Computed values

## Ti5In4 (space group I4/mmm), (110) surface, t_film = 21.4 Å
HSE06 results
remark: doubtful: it includes the strain energy of another functional's geometry
surface energy: 1.7 J/m²

## Au5Ag4In3 (space group Cm), neutral vacancy on the In sublattice (next to 3 Ag, 5 Au and 4 In), 36-atom host supercell, chemical potentials taken from the elemental phases
HSE06 results
remark: doubtful: it includes the strain energy of another functional's geometry
formation energy: 0.7 eV

## Mg2Pb2SnS5 (space group R3m), neutral vacancy on the Pb sublattice (site 1 of 2), 30-atom host supercell, chemical potentials taken from the elemental phases
SOGGA results
remark: doubtful: it includes the strain energy of another functional's geometry
formation energy: 1.4 eV

## Ir4Co, (0001) film, ~11 Å thick ({111} of the parent cubic lattice)
LDA+SOC results
work function: 5.8 eV

## AgZn2Ga (space group P4/mmm)
r2SCAN results
lattice constant a: 3.439 Å
lattice constant c: 5.341 Å

## PdPt3Si4 (space group Pm)
PBEsol results
density of states within about 0.4 eV of the Fermi level: 0.253 states/eV per atom
shear modulus (Hill average): 75.88 GPa
Young's modulus (Hill average): 200.9 GPa
highest zone-centre vibration of the computed cell: 403.8 cm⁻¹
energy of mixing from PtSi and PdSi in the Pnma structure: -6.842 meV/atom
Poisson's ratio (Hill average): 0.324

## BaCuGe3 (space group I4mm)
PET-OMat-S (machine-learned potential) results
bulk modulus: 58 GPa

## Nb2RuAl3 (space group P63/mmc)
PET-MAD-S 1.6 (machine-learned potential) results
shear modulus (Hill average): 87.79 GPa
Young's modulus (Hill average): 225.0 GPa
elastic constant C11: 267.6 GPa
elastic constant C12: 104.6 GPa
elastic constant C13: 131.6 GPa
elastic constant C33: 276.9 GPa